Within GFN1-xTB (tight binding), w-BN [P63mc] (+2.4% uniaxial strain along [1-100], other dimensions held) is found to have a strain energy of 9.209 meV per atom and a σ_uniaxial (tensile > 0) of 20.37 GPa.
rhombohedral SnZnSc2O6 [R3] (uniaxial [0001] strain of -1%) was studied in PBEsol, where its strain energy equals 0.633 meV per atom and its σ_uniaxial (tensile > 0) equals -1.747 GPa.
CdI2-type tin diselenide (uniaxial [0001] strain of +2%) was studied in r²SCAN+D3(BJ), where its strain energy equals 0.676 meV per atom and its σ_uniaxial (tensile > 0) equals 0.462 GPa.
Within TM, rhombohedral TaCu3S3Te [R3m] (applied [0001]–[1-100] shear of +2.25%) is found to have a strain energy of 1.063 meV per atom and a τ of 0.772 GPa.
Within HSE06, monoclinic CoK2F2Br2 [C2/m] (+2% isotropic strain within the (001) plane) (remark: doubtful: two programs disagree under PBEsol) is found to have a strain energy of 2.463 meV per atom.
Sc2InN3 [P-3m1] (-3.6% biaxial strain in the (0001) plane, other dimensions held) was studied in PET-MAD-S 1.6 (machine-learned potential), where its strain energy equals 52.48 meV per atom and its average in-plane normal stress (+ tensile, − compressive) equals -21.81 GPa.
SrCuAsF [P4/nmm] (+2.25% shear strain between [100] and [001]) was studied in SevenNet-0 (machine-learned potential), where its strain energy equals 0.708 meV per atom and its τ equals 0.541 GPa.
Within r2SCAN, rhombohedral LAO [R-3c] (uniaxial [11-20] strain of +1%) is found to have a strain energy of 0.811 meV per atom and a σ_uniaxial (tensile > 0) of 2.923 GPa.
Within Tersoff (force field), monoclinic silica [C2] (uniaxial [100] strain of +1.5%) is found to have a strain energy of 0.985 meV per atom and a σ_uniaxial (tensile > 0) of 1.132 GPa.
Within PBEsol, tetragonal K4RbCsTe2H2 [I4/mmm] (uniaxial [110] strain of -4.5%) is found to have a strain energy of 6.293 meV per atom and a σ_uniaxial (tensile > 0) of -1.423 GPa.
Within MS-PBEl, chalcopyrite MgSiP2 [I-42d] (+3% uniaxial strain along [100]) is found to have a strain energy of 4.832 meV per atom and a σ_uniaxial (tensile > 0) of 2.523 GPa.
Within Stillinger-Weber (force field), tetragonal Zn2STe [P-4m2] (uniaxial [001] strain of +1.6%) is found to have a strain energy of 1.198 meV per atom and a σ_uniaxial (tensile > 0) of 0.977 GPa.
Cu2CdSiS2Te2 [C2] (+2% uniaxial strain along [001], other dimensions held) was studied in r2SCAN, where its strain energy equals 2.530 meV per atom and its σ_uniaxial (tensile > 0) equals 1.726 GPa.
Within PBEsol+D3, CdMg4S4Se [I-4m2] (-4.5% biaxial strain in the (110) plane, other dimensions held) is found to have a strain energy of 40.65 meV per atom and an average in-plane normal stress (+ tensile, − compressive) of -6.753 GPa.
Within PBEsol, AuAsO2 [P21/m] (-0.8% biaxial strain in the (001) plane) is found to have a strain energy of 0.383 meV per atom and an average in-plane normal stress (+ tensile, − compressive) of -0.550 GPa.
Within r2SCAN, rhombohedral Al2AsSb [R3m] ([11-20] axis strained by +1%, remaining dimensions unchanged) is found to have a strain energy of 0.948 meV per atom and a σ_uniaxial (tensile > 0) of 1.157 GPa.
Within PET-OMAD-S (machine-learned potential), ZrAgGa2 [P4/mmm] (+1.5% biaxial strain in the (001) plane) is found to have a strain energy of 2.737 meV per atom and an average in-plane normal stress (+ tensile, − compressive) of 1.590 GPa.
Within r²SCAN+D4, MgBeZn2Te4 [R3m] (-2.4% biaxial strain in the (10-10) plane, other dimensions held) is found to have a strain energy of 12.57 meV per atom and an average in-plane normal stress (+ tensile, − compressive) of -3.158 GPa.
Within PBEsol, tetragonal magnesium selenate [I-4] (-0.75% isotropic strain within the (001) plane) is found to have a strain energy of 0.100 meV per atom and an average in-plane normal stress (+ tensile, − compressive) of -0.112 GPa.
Within PBEsol, orthorhombic Cd2MgS3 [Immm] (applied [010]–[001] shear of +3%) is found to have a strain energy of 2.033 meV per atom and a τ of 1.138 GPa.
D022 tantalum trialuminide (-1% isotropic strain within the (001) plane) was studied in EAM (force field), where its strain energy equals 1.375 meV per atom and its average in-plane normal stress (+ tensile, − compressive) equals -1.372 GPa.
Within PBEsol, monoclinic WMo3O12 [Cm] (-2.4% isotropic strain within the (001) plane) is found to have a strain energy of 10.56 meV per atom and an average in-plane normal stress (+ tensile, − compressive) of -5.474 GPa.
Within MACE-MPA-0+D3(BJ) (machine-learned potential), orthorhombic GeSiO4 [Cmmm] (-2% isotropic strain within the (001) plane) is found to have a strain energy of 10.39 meV per atom and an average in-plane normal stress (+ tensile, − compressive) of -9.944 GPa.
trigonal K5RbP2 [P3m1] (-0.75% isotropic strain within the (0001) plane) was studied in Hartree-Fock, where its strain energy equals 0.505 meV per atom and its average in-plane normal stress (+ tensile, − compressive) equals -0.275 GPa.